Computed values

When an O atom (bonded to 3 In; 3.76 Å from the defect) at interstitial H (charge +1; as a hydroxyl; nearest metals In at 2.5 Å, In at 2.5 Å, In at 2.8 Å, In at 3.0 Å and In at 3.1 Å) in amorphous indium-gallium oxide (2:1 In:Ga) is calculated with r2SCAN (remark: not checked against measurements; a learned potential made the glass; without the cell's charged background, about 0.2 eV higher per unit of positive charge; with the core hole its sign may differ), the initial-state ΔBE(O 1s) vs. the O mean in the defect-free film is -0.12 eV and the initial-state ΔBE(O 1s) vs. the same atom without the defect is 0.16 eV.
We ran r2SCAN on an O atom (bonded to 2 In and 1 Ga; 2.73 Å from the defect) at an O vacancy (charge +2; the missing O was bonded to 2 In and 1 Ga; nearest metals Ga at 2.3 Å, In at 2.5 Å, In at 2.5 Å, Ga at 2.6 Å and In at 2.9 Å) in amorphous indium-gallium oxide (3:1 In:Ga) (remark: not checked against measurements; a learned potential made the glass; without the cell's charged background, about 0.2 eV higher per unit of positive charge; with the core hole its sign may differ) and found that its initial-state ΔBE(O 1s) vs. the O mean in the defect-free film is 0.44 eV and its initial-state ΔBE(O 1s) vs. the same atom without the defect is 0.34 eV.
We ran r2SCAN on an O atom (bonded to 3 Ga; 3.71 Å from the defect) at interstitial H (charge +1; as a hydroxyl; nearest metals Ga at 2.4 Å, Zn at 2.5 Å, Ga at 2.5 Å, Ga at 2.6 Å and Zn at 3.3 Å) in amorphous Ga-Zn oxide (Ga:Zn = 2:1) (remark: not checked against measurements; a learned potential made the glass; without the cell's charged background, about 0.2 eV higher per unit of positive charge; with the core hole its sign may differ) and found that its initial-state ΔBE(O 1s) vs. the O mean in the defect-free film is 0.73 eV and its initial-state ΔBE(O 1s) vs. the same atom without the defect is 0.17 eV.
When an O atom (bonded to 3 In; 2.97 Å from the defect) at an O vacancy (charge 0; the missing O was bonded to 3 In and 1 Zn; nearest metals Zn at 1.8 Å, In at 1.8 Å, In at 2.5 Å, In at 2.7 Å and Zn at 3.8 Å) in amorphous indium-zinc oxide (2:1 In:Zn) is calculated with r2SCAN (remark: not checked against measurements; a learned potential made the glass; with the core hole its sign may differ), the initial-state ΔBE(O 1s) vs. the O mean in the defect-free film is -0.55 eV and the initial-state ΔBE(O 1s) vs. the same atom without the defect is -0.15 eV.
We ran r2SCAN on an O atom (bonded to 2 Ga and 1 Zn; 3.51 Å from the defect) at an O vacancy (charge +2; the missing O was bonded to 1 In, 1 Ga and 1 Zn; nearest metals Zn at 1.7 Å, Ga at 1.9 Å, In at 2.3 Å, Ga at 3.5 Å and Ga at 3.8 Å) in amorphous In-Ga-Zn oxide (In:Ga:Zn = 2:3:1) (remark: not checked against measurements; a learned potential made the glass; without the cell's charged background, about 0.2 eV higher per unit of positive charge; with the core hole its sign may differ) and found that its initial-state ΔBE(O 1s) vs. the O mean in the defect-free film is 0.04 eV and its initial-state ΔBE(O 1s) vs. the same atom without the defect is 0.56 eV.
We ran r2SCAN on an O atom (bonded to 2 Ga and 1 Zn; 3.49 Å from the defect) at an O vacancy holding two H (charge +2; as one H on metal and a hydroxyl; the missing O was bonded to 2 Ga and 2 Zn; nearest metals Zn at 1.5 Å, Ga at 1.9 Å, Zn at 2.2 Å, Ga at 2.3 Å and Ga at 3.3 Å) in a-InGaZnO (In:Ga:Zn = 1:3:2) (remark: not checked against measurements; a learned potential made the glass; without the cell's charged background, about 0.2 eV higher per unit of positive charge; with the core hole its sign may differ) and found that its initial-state ΔBE(O 1s) vs. the O mean in the defect-free film is 0.76 eV and its initial-state ΔBE(O 1s) vs. the same atom without the defect is -0.09 eV.
We ran r2SCAN on an O atom (neighbours Ga at 2.04 Å (which has 5 O), In at 2.19 Å (4 O), In at 2.20 Å (4 O), In at 2.21 Å (5 O); 2.54 Å from the defect) at an O vacancy with one H 2.5 Å away (charge -1; as H on metal; the missing O was bonded to 4 In; the metals nearest to the vacant site are In at 1.9 Å, In at 2.0 Å, In at 2.0 Å, In at 2.4 Å and In at 3.7 Å) in a-InGaZnO (In:Ga:Zn = 4:1:1) (remark: not checked against measurements; a learned potential made the glass; the structure isn't a minimum in HSE06; it may ionize in a larger cell; metals trap two of the electrons, and in HSE06 such forms are almost never as stable as charge +1; includes a lasting rearrangement of the glass; without the cell's charged background, about 0.2 eV higher per unit of positive charge; with the core hole its sign may differ) and found that its initial-state ΔBE(O 1s) vs. the O mean in the defect-free film is 0.50 eV and its initial-state ΔBE(O 1s) vs. the same atom without the defect is 0.34 eV.
When an O atom (bonded to 3 In and 1 Ga; 2.98 Å from the defect) at an O vacancy holding one H (charge -1; as H on metal; the missing O was bonded to 2 In and 1 Ga; nearest metals In at 1.9 Å, In at 2.1 Å, Ga at 2.4 Å, Ga at 3.3 Å and Ga at 3.4 Å) in a-InGaZnO (In:Ga:Zn = 3:2:1) is calculated with r2SCAN (remark: not checked against measurements; a learned potential made the glass; it may ionize in a larger cell; metals trap two of the electrons, and in HSE06 such forms are almost never as stable as charge +1; without the cell's charged background, about 0.2 eV higher per unit of positive charge; with the core hole its sign may differ), the initial-state ΔBE(O 1s) vs. the O mean in the defect-free film is 0.04 eV and the initial-state ΔBE(O 1s) vs. the same atom without the defect is 0.02 eV.
We ran r2SCAN on an O atom (bonded to 1 In and 3 Zn; 3.56 Å from the defect) at an O vacancy holding one H (charge -1; as H on metal; the missing O was bonded to 1 In and 3 Zn; nearest metals Zn at 1.6 Å, Zn at 1.9 Å, In at 2.1 Å, Zn at 2.5 Å and Zn at 3.1 Å) in amorphous indium-zinc oxide (1:5 In:Zn) (remark: not checked against measurements; a learned potential made the glass; it may ionize in a larger cell; metals trap two of the electrons, and in HSE06 such forms are almost never as stable as charge +1; without the cell's charged background, about 0.2 eV higher per unit of positive charge; with the core hole its sign may differ) and found that its initial-state ΔBE(O 1s) vs. the O mean in the defect-free film is 0.15 eV and its initial-state ΔBE(O 1s) vs. the same atom without the defect is -0.35 eV.
When an O atom (bonded to 1 In and 2 Ga; 2.78 Å from the defect) at an O vacancy (charge 0; the missing O was bonded to 1 In and 3 Ga; nearest metals Ga at 1.6 Å, Ga at 1.7 Å, Ga at 2.3 Å, In at 2.7 Å and Ga at 3.2 Å) in amorphous indium-gallium oxide (1:2 In:Ga) is calculated with r2SCAN (remark: not checked against measurements; a learned potential made the glass; with the core hole its sign may differ), the initial-state ΔBE(O 1s) vs. the O mean in the defect-free film is 0.37 eV and the initial-state ΔBE(O 1s) vs. the same atom without the defect is 0.22 eV.
We ran r2SCAN on an O atom (bonded to 2 In, 1 Ga and 1 Zn; 2.75 Å from the defect) at interstitial H (charge -1; as H on metal; nearest metals In at 1.8 Å, Zn at 2.0 Å, Ga at 2.7 Å, In at 2.8 Å and Zn at 2.9 Å) in a-InGaZnO (In:Ga:Zn = 3:1:2) (remark: not checked against measurements; a learned potential made the glass; usually not the lowest form at this charge; includes a lasting rearrangement of the glass; without the cell's charged background, about 0.2 eV higher per unit of positive charge; with the core hole its sign may differ) and found that its initial-state ΔBE(O 1s) vs. the O mean in the defect-free film is -0.27 eV and its initial-state ΔBE(O 1s) vs. the same atom without the defect is -0.09 eV.
We ran r2SCAN on an O atom (of a hydroxyl; neighbours Zn at 2.00 Å (which has 4 O), In at 2.24 Å (5 O), In at 2.52 Å (5 O); H at 0.992 Å; 0.99 Å from the defect) at an O vacancy holding two H (charge +2; as one H on metal and a hydroxyl; the missing O was bonded to 3 In and 1 Zn; nearest metals In at 2.1 Å, In at 2.2 Å, Zn at 2.7 Å, In at 2.7 Å and Zn at 2.9 Å) in a-InGaZnO (In:Ga:Zn = 3:1:1) (remark: not checked against measurements; a learned potential made the glass; without the cell's charged background, about 0.2 eV higher per unit of positive charge; with the core hole its sign may differ) and found that its initial-state ΔBE(O 1s) vs. the O mean in the defect-free film is 0.81 eV and its initial-state ΔBE(O 1s) vs. the same atom without the defect is 0.95 eV.
We ran r2SCAN on an O atom (bonded to 1 In and 3 Zn; 3.37 Å from the defect) at an O vacancy (charge +2; the missing O was bonded to 1 In, 1 Ga and 2 Zn; nearest metals Zn at 2.1 Å, Zn at 2.3 Å, In at 2.4 Å, Ga at 2.4 Å and Zn at 3.3 Å) in amorphous In-Ga-Zn oxide (In:Ga:Zn = 2:1:3) (remark: not checked against measurements; a learned potential made the glass; without the cell's charged background, about 0.2 eV higher per unit of positive charge; with the core hole its sign may differ) and found that its initial-state ΔBE(O 1s) vs. the O mean in the defect-free film is -0.36 eV and its initial-state ΔBE(O 1s) vs. the same atom without the defect is 0.25 eV.
We ran r2SCAN on an O atom (bonded to 2 In and 1 Ga; 2.46 Å from the defect) at interstitial H (charge -1; as a hydroxyl; nearest metals Ga at 2.4 Å, In at 2.6 Å, Ga at 2.7 Å, Ga at 2.9 Å and Ga at 2.9 Å) in amorphous indium-gallium oxide (1:5 In:Ga) (remark: not checked against measurements; a learned potential made the glass; metals trap two of the electrons, and in HSE06 such forms are almost never as stable as charge +1; without the cell's charged background, about 0.2 eV higher per unit of positive charge; with the core hole its sign may differ) and found that its initial-state ΔBE(O 1s) vs. the O mean in the defect-free film is -0.56 eV and its initial-state ΔBE(O 1s) vs. the same atom without the defect is -0.11 eV.
When an O atom (bonded to 2 Ga and 1 Zn; 3.69 Å from the defect) at interstitial H (charge +1; as a hydroxyl; nearest metals Ga at 2.5 Å, Zn at 2.6 Å, Ga at 2.7 Å, In at 2.7 Å and In at 2.8 Å) in a-InGaZnO (In:Ga:Zn = 1:1:2) is calculated with r2SCAN (remark: not checked against measurements; a learned potential made the glass; includes a lasting rearrangement of the glass; without the cell's charged background, about 0.2 eV higher per unit of positive charge; with the core hole its sign may differ), the initial-state ΔBE(O 1s) vs. the O mean in the defect-free film is 0.18 eV and the initial-state ΔBE(O 1s) vs. the same atom without the defect is 0.28 eV.
We ran r2SCAN on an O atom (bonded to 1 Ga and 3 Zn; 3.23 Å from the defect) at interstitial H (charge +1; as a hydroxyl; nearest metals Zn at 2.2 Å, Zn at 2.6 Å, Ga at 2.7 Å, Ga at 2.8 Å and In at 2.9 Å) in a-InGaZnO (In:Ga:Zn = 1:2:1) (remark: not checked against measurements; a learned potential made the glass; without the cell's charged background, about 0.2 eV higher per unit of positive charge; with the core hole its sign may differ) and found that its initial-state ΔBE(O 1s) vs. the O mean in the defect-free film is 0.54 eV and its initial-state ΔBE(O 1s) vs. the same atom without the defect is 0.15 eV.
When an O atom (bonded to 1 In and 3 Zn; 3.98 Å from the defect) at an O vacancy holding two H (charge +2; as one H on metal and a hydroxyl; the missing O was bonded to 1 In and 2 Zn; nearest metals Zn at 1.9 Å, Zn at 2.0 Å, In at 2.2 Å, Zn at 2.7 Å and Zn at 3.1 Å) in a-InGaZnO (In:Ga:Zn = 5:1:6) is calculated with r2SCAN (remark: not checked against measurements; a learned potential made the glass; without the cell's charged background, about 0.2 eV higher per unit of positive charge; with the core hole its sign may differ), the initial-state ΔBE(O 1s) vs. the O mean in the defect-free film is -0.28 eV and the initial-state ΔBE(O 1s) vs. the same atom without the defect is -0.04 eV.
We ran r2SCAN on an O atom (bonded to 1 Ga and 2 Zn; 1.61 Å from the defect) at interstitial H (charge +1; as a hydroxyl; nearest metals Ga at 2.4 Å, Zn at 2.4 Å, Zn at 2.5 Å, Ga at 2.6 Å and Zn at 2.7 Å) in amorphous gallium-zinc oxide (1:5 Ga:Zn) (remark: not checked against measurements; a learned potential made the glass; without the cell's charged background, about 0.2 eV higher per unit of positive charge; with the core hole its sign may differ) and found that its initial-state ΔBE(O 1s) vs. the O mean in the defect-free film is 0.03 eV and its initial-state ΔBE(O 1s) vs. the same atom without the defect is 0.13 eV.
When an O atom (bonded to 3 Ga; 3.03 Å from the defect) at an O vacancy (charge 0; the missing O was bonded to 2 Ga and 1 Zn; nearest metals Zn at 1.5 Å, Ga at 1.9 Å, Ga at 2.4 Å, Zn at 3.2 Å and Zn at 3.4 Å) in amorphous gallium-zinc oxide (1:2 Ga:Zn) is calculated with r2SCAN (remark: not checked against measurements; a learned potential made the glass; with the core hole its sign may differ), the initial-state ΔBE(O 1s) vs. the O mean in the defect-free film is 0.23 eV and the initial-state ΔBE(O 1s) vs. the same atom without the defect is 0.07 eV.
When an O atom (bonded to 1 Ga and 3 Zn; 2.44 Å from the defect) at an O vacancy with one H 2.4 Å away (charge -1; as H on metal; the missing O was bonded to 3 In and 1 Ga; the metals nearest to the vacant site are Ga at 1.4 Å, In at 1.9 Å, In at 2.1 Å, In at 2.5 Å and Ga at 3.4 Å) in amorphous form of InGaZnO4 is calculated with r2SCAN (remark: not checked against measurements; a learned potential made the glass; it may ionize in a larger cell; metals trap two of the electrons, and in HSE06 such forms are almost never as stable as charge +1; without the cell's charged background, about 0.2 eV higher per unit of positive charge; with the core hole its sign may differ), the initial-state ΔBE(O 1s) vs. the O mean in the defect-free film is 0.00 eV and the initial-state ΔBE(O 1s) vs. the same atom without the defect is -0.45 eV.
We ran r2SCAN on an O atom (bonded to 2 Ga and 1 Zn; 3.85 Å from the defect) at two interstitial H from a split H2 (charge 0; as one H on metal and a hydroxyl; the metals nearest to either H are Ga at 1.6 Å, Ga at 2.4 Å, Ga at 2.5 Å, Zn at 2.8 Å and Ga at 3.0 Å) in amorphous gallium-zinc oxide (5:1 Ga:Zn) (remark: not checked against measurements; a learned potential made the glass; with the core hole its sign may differ) and found that its initial-state ΔBE(O 1s) vs. the O mean in the defect-free film is 0.15 eV and its initial-state ΔBE(O 1s) vs. the same atom without the defect is 0.22 eV.
When an O atom (bonded to 1 In, 1 Ga and 1 Zn; 2.79 Å from the defect) at interstitial H (charge -1; as a hydroxyl; nearest metals Ga at 2.5 Å, Zn at 2.6 Å, Zn at 2.6 Å, Zn at 2.9 Å and Ga at 2.9 Å) in a-InGaZnO (In:Ga:Zn = 1:1:4) is calculated with r2SCAN (remark: not checked against measurements; a learned potential made the glass; it may ionize in a larger cell; metals trap two of the electrons, and in HSE06 such forms are almost never as stable as charge +1; without the cell's charged background, about 0.2 eV higher per unit of positive charge; with the core hole its sign may differ), the initial-state ΔBE(O 1s) vs. the O mean in the defect-free film is -0.64 eV and the initial-state ΔBE(O 1s) vs. the same atom without the defect is -0.42 eV.
When an O atom (bonded to 2 In and 2 Zn; 3.51 Å from the defect) at an O vacancy (charge 0; the missing O was bonded to 3 In and 1 Zn; nearest metals In at 1.7 Å, Zn at 1.8 Å, In at 2.1 Å, In at 2.6 Å and Zn at 3.5 Å) in a-InGaZnO (In:Ga:Zn = 2:1:2) is calculated with r2SCAN (remark: not checked against measurements; a learned potential made the glass; with the core hole its sign may differ), the initial-state ΔBE(O 1s) vs. the O mean in the defect-free film is 0.26 eV and the initial-state ΔBE(O 1s) vs. the same atom without the defect is 0.02 eV.
We ran r2SCAN on an O atom (bonded to 4 Zn; 3.90 Å from the defect) at interstitial H (charge -1; as H on metal; nearest metals In at 1.9 Å, Zn at 2.0 Å, In at 2.2 Å, In at 3.2 Å and In at 3.2 Å) in amorphous indium-zinc oxide (1:2 In:Zn) (remark: not checked against measurements; a learned potential made the glass; usually not the lowest form at this charge; without the cell's charged background, about 0.2 eV higher per unit of positive charge; with the core hole its sign may differ) and found that its initial-state ΔBE(O 1s) vs. the O mean in the defect-free film is 0.18 eV and its initial-state ΔBE(O 1s) vs. the same atom without the defect is -0.08 eV.
We ran r2SCAN on an O atom (bonded to 3 Ga; 3.90 Å from the defect) at interstitial H (charge -1; as a hydroxyl; nearest metals Ga at 2.4 Å, Ga at 2.5 Å, Ga at 2.6 Å, Ga at 3.0 Å and In at 3.1 Å) in amorphous In-Ga-Zn oxide (In:Ga:Zn = 1:4:1) (remark: not checked against measurements; a learned potential made the glass; metals trap two of the electrons, and in HSE06 such forms are almost never as stable as charge +1; without the cell's charged background, about 0.2 eV higher per unit of positive charge; with the core hole its sign may differ) and found that its initial-state ΔBE(O 1s) vs. the O mean in the defect-free film is -0.22 eV and its initial-state ΔBE(O 1s) vs. the same atom without the defect is -0.06 eV.
We ran r2SCAN on an O atom (bonded to 2 Ga and 1 Zn; 3.90 Å from the defect) at interstitial H (charge -1; as H on metal; nearest metals In at 1.8 Å, Zn at 1.9 Å, Zn at 2.5 Å, Zn at 3.0 Å and Zn at 3.0 Å) in a-InGaZnO (In:Ga:Zn = 1:3:6) (remark: not checked against measurements; a learned potential made the glass; usually not the lowest form at this charge; without the cell's charged background, about 0.2 eV higher per unit of positive charge; with the core hole its sign may differ) and found that its initial-state ΔBE(O 1s) vs. the O mean in the defect-free film is -0.21 eV and its initial-state ΔBE(O 1s) vs. the same atom without the defect is -0.04 eV.
When an O atom (bonded to 1 In and 2 Ga; 2.96 Å from the defect) at an O vacancy holding one H (charge +1; as H on metal; the missing O was bonded to 1 In and 2 Ga; nearest metals Ga at 1.9 Å, In at 2.2 Å, Ga at 2.4 Å, Ga at 2.9 Å and Ga at 3.5 Å) in amorphous indium-gallium oxide (1:1 In:Ga) is calculated with r2SCAN (remark: not checked against measurements; a learned potential made the glass; without the cell's charged background, about 0.2 eV higher per unit of positive charge; with the core hole its sign may differ), the initial-state ΔBE(O 1s) vs. the O mean in the defect-free film is 0.34 eV and the initial-state ΔBE(O 1s) vs. the same atom without the defect is 0.11 eV.
We ran r2SCAN on an O atom (bonded to 1 In and 3 Zn; 2.17 Å from the defect) at an O vacancy holding two H (charge +2; as one H on metal and a hydroxyl; the missing O was bonded to 1 In and 3 Zn; nearest metals In at 1.9 Å, Zn at 2.2 Å, Zn at 2.2 Å, Zn at 2.3 Å and In at 3.3 Å) in amorphous indium-zinc oxide (1:3 In:Zn) (remark: not checked against measurements; a learned potential made the glass; without the cell's charged background, about 0.2 eV higher per unit of positive charge; with the core hole its sign may differ) and found that its initial-state ΔBE(O 1s) vs. the O mean in the defect-free film is -0.04 eV and its initial-state ΔBE(O 1s) vs. the same atom without the defect is 0.54 eV.
When an O atom (bonded to 3 In and 1 Zn; 3.09 Å from the defect) at interstitial H (charge +1; as a hydroxyl; nearest metals Zn at 2.4 Å, In at 2.6 Å, In at 2.7 Å, In at 2.8 Å and Zn at 2.8 Å) in amorphous In-Zn oxide (In:Zn = 5:1) is calculated with r2SCAN (remark: not checked against measurements; a learned potential made the glass; without the cell's charged background, about 0.2 eV higher per unit of positive charge; with the core hole its sign may differ), the initial-state ΔBE(O 1s) vs. the O mean in the defect-free film is -0.17 eV and the initial-state ΔBE(O 1s) vs. the same atom without the defect is 0.01 eV.
When an O atom (bonded to 4 In; 2.69 Å from the defect) at an O vacancy holding one H (charge -1; as H on metal; the missing O was bonded to 3 In and 1 Ga; nearest metals In at 1.8 Å, Ga at 1.9 Å, In at 2.4 Å, In at 2.8 Å and In at 3.4 Å) in a-InGaZnO (In:Ga:Zn = 10:1:1) is calculated with r2SCAN (remark: not checked against measurements; a learned potential made the glass; it may ionize in a larger cell; metals trap two of the electrons, and in HSE06 such forms are almost never as stable as charge +1; without the cell's charged background, about 0.2 eV higher per unit of positive charge; with the core hole its sign may differ), the initial-state ΔBE(O 1s) vs. the O mean in the defect-free film is 0.26 eV and the initial-state ΔBE(O 1s) vs. the same atom without the defect is -0.06 eV.
We ran r2SCAN on an O atom (bonded to 2 In and 1 Zn; to 2 In and 2 Zn without the defect; 2.90 Å from the defect) at an O vacancy holding one H (charge +1; as H on metal; the missing O was bonded to 1 In, 1 Ga and 1 Zn; nearest metals Ga at 1.7 Å, Zn at 1.8 Å, In at 2.3 Å, Zn at 3.4 Å and In at 3.5 Å) in a-InGaZnO (In:Ga:Zn = 5:1:3) (remark: not checked against measurements; a learned potential made the glass; without the cell's charged background, about 0.2 eV higher per unit of positive charge; with the core hole its sign may differ) and found that its initial-state ΔBE(O 1s) vs. the O mean in the defect-free film is -0.02 eV and its initial-state ΔBE(O 1s) vs. the same atom without the defect is 0.10 eV.
When an O atom (bonded to 2 Ga and 1 Zn; 2.57 Å from the defect) at an O vacancy holding one H (charge +1; as H on metal; the missing O was bonded to 1 Ga and 3 Zn; nearest metals Zn at 1.9 Å, Zn at 1.9 Å, Ga at 2.0 Å, Zn at 2.4 Å and Zn at 3.7 Å) in amorphous Ga-Zn oxide (Ga:Zn = 1:1) is calculated with r2SCAN (remark: not checked against measurements; a learned potential made the glass; without the cell's charged background, about 0.2 eV higher per unit of positive charge; with the core hole its sign may differ), the initial-state ΔBE(O 1s) vs. the O mean in the defect-free film is -0.26 eV and the initial-state ΔBE(O 1s) vs. the same atom without the defect is 0.48 eV.